When Sn substituting for Ge in GeSe2 (I-42d) (1 in 10) is calculated with PET-OMat-S (machine-learned potential), the substitution energy is -0.16 eV. When monoclinic O5 Sr1 Zn4 (#12) is calculated with DFT-PBEsol, the electron band mass is 0.21 mₑ. We ran PET-OMat-S (machine-learned potential) on triclinic S2 Se1 Sn3 Te1 (#2) and found that its V/N is 29.5 Å³/atom. When a hexagonal Au3 Co2 Hf3(10-10) slab (#189) (d_slab = 6.0 Å) is calculated with vdW-DF-C09, the calculated E_g is 0.00 eV. When a hexagonal Se2 Sn1 Ta1(11-20) slab (#194) (d_slab = 8.5 Å) is calculated with rev-vdW-DF2, the work function Φ is 4.38 eV. We ran DFT (LDA) on an orthorhombic N1 Y3 Zn1(1 0 0) slab (#63) (d_slab = 7.0 Å) (remark: doubtful: it includes the strain energy of another functional's geometry) and found that its γ_surf is 1.43 J/m². When a perovskite CaNbO₃(1 0 0) slab (d_slab = 5.6 Å) is calculated with SevenNet-0 (machine-learned potential), the γ_surf is 0.84 J/m². When the Bi_S defect (next to 6 Mg) in tetragonal Cd1 Mg6 S8 Zn1 (#123) (substituted fraction x = 1/16) is calculated with vdW-DF2 (remark: doubtful: it includes the strain energy of another functional's geometry), the substitution energy is 4.85 eV.